Calculated properties

Cu_i-C_Si in α-quartz silicon(IV) oxide [P3_221, No. 154] (ground-state configuration in each charge state) was studied in DD-r²SCAN (remark: not checked against measurements), where its transition level ε(0/+1) measured from the VBM equals 6.55 eV, its pressure coefficient of ε(+1/0) − E_V equals 333 meV/GPa and its pressure coefficient of the (+1/0) transition level relative to the conduction band, as depth below the CBM equals -204 meV/GPa. Sn_Ga in rhombohedral IGZO [R3m, No. 160] (ordered cell, q = +1, no phonon-electron scattering, isotropic average) was studied in PBEsol (partly with r²SCAN force constants) + T-matrix and Boltzmann transport (remark: the same calculation in r2SCAN missed its lab check on dopants that give free carriers; the defect's scattering is probably a little low; the real, disordered material conducts heat much less well), where its k_L (300 K, defect conc. 1e17 cm⁻³) equals 23.2 W/m·K, its lattice thermal conductivity at 300 K for a defect concentration of 1 × 10¹⁸ cm⁻³ equals 23.2 W/m·K, its κ_lat(300 K) at a defect concentration of 1×10¹⁹ cm⁻³ equals 23.0 W/m·K, its κ_L at 300 K with 1 × 10²⁰ defects/cm³ equals 21.7 W/m·K and its lattice thermal conductivity at 300 K for a defect concentration of 1 × 10²¹ cm⁻³ equals 16.1 W/m·K.